* 3C-SiC, nitrogen hopping between interstitial positions, q = 0, unpaired electrons: 1: HSE06 (remark: this method missed its lab check) energy barrier for migration in three dimensions 2.08 eV
* wurtz-kesterite Ag2ZnSiS4, N_S, position 2a, x/a = 0.61, y/b = 0.13, z/c = 0.01: HSE06 donor level (0/+) above E_v 0.18 eV, donor ionization energy (0/+) 2.77 eV, acceptor ionization energy (−/0) 0.31 eV, acceptor level (−/0) below E_c 2.65 eV
* Hf2NbIn [P4/mmm], (100) surface, ending in 2 Hf over NbIn: r2SCAN work function Φ 3.50 eV
* tetragonal ordered Ge0.5Si0.5S2 [No. 82], V_Si, growth conditions giving the lowest defect formation energy: r2SCAN with HSE06 band edges (remark: further charges may be stable) E_f(q = -3, E_F = E_VBM) 10.89 eV, E_f(q = -4, E_F = E_VBM) 14.93 eV